Relaxed structures from a DFT study of a 5-layer stack of MoSe2 in AbA BcB AbA BcB CaC stacking; sites lettered from the bottom, anions in capitals

They can include metastable forms, forms that only their symmetry keeps from distorting, and reference structures, such as a clean host or a free molecule. Many lattices were held, and may come from another functional.

A free-standing sheet (5 Mo and 10 Se atoms), relaxed in r2SCAN+rVV10:
15
Lattice="2.8598 -1.6511 0 2.8598 1.6511 0 0 0 44" pbc="T T F"
Se 0 0 7.199
Mo 1.907 0 8.859
Se 0 0 10.521
Se 1.907 0 13.772
Mo 3.813 0 15.433
Se 1.907 0 17.094
Se 0 0 20.339
Mo 1.907 0 22
Se 0 0 23.662
Se 1.907 0 26.906
Mo 3.813 0 28.567
Se 1.907 0 30.229
Se 3.813 0 33.479
Mo 0 0 35.14
Se 3.813 0 36.801

A free-standing sheet (5 Mo and 10 Se atoms), relaxed in rev-vdW-DF2:
15
Lattice="2.8525 -1.6469 0 2.8525 1.6469 0 0 0 44" pbc="T T F"
Se 0 0 7.291
Mo 1.902 0 8.969
Se 0 0 10.65
Se 1.902 0 13.804
Mo 3.803 0 15.484
Se 1.902 0 17.164
Se 0 0 20.32
Mo 1.902 0 22
Se 0 0 23.68
Se 1.902 0 26.836
Mo 3.803 0 28.515
Se 1.902 0 30.196
Se 3.803 0 33.351
Mo 0 0 35.031
Se 3.803 0 36.709

A free-standing sheet (5 Mo and 10 Se atoms), relaxed in optB86b-vdW:
15
Lattice="2.8502 -1.6456 0 2.8502 1.6456 0 0 0 44" pbc="T T F"
Se 0 0 7.263
Mo 1.9 0 8.941
Se 0 0 10.622
Se 1.9 0 13.79
Mo 3.8 0 15.47
Se 1.9 0 17.15
Se 0 0 20.319
Mo 1.9 0 22
Se 0 0 23.681
Se 1.9 0 26.85
Mo 3.8 0 28.529
Se 1.9 0 30.211
Se 3.8 0 33.379
Mo 0 0 35.059
Se 3.8 0 36.738

A free-standing sheet (5 Mo and 10 Se atoms), relaxed in LDA:
15
Lattice="2.8095 -1.6221 0 2.8095 1.6221 0 0 0 44" pbc="T T F"
Se 0 0 7.594
Mo 1.873 0 9.255
Se 0 0 10.92
Se 1.873 0 13.959
Mo 3.746 0 15.623
Se 1.873 0 17.287
Se 0 0 20.336
Mo 1.873 0 22
Se 0 0 23.664
Se 1.873 0 26.713
Mo 3.746 0 28.376
Se 1.873 0 30.042
Se 3.746 0 33.081
Mo 0 0 34.745
Se 3.746 0 36.407
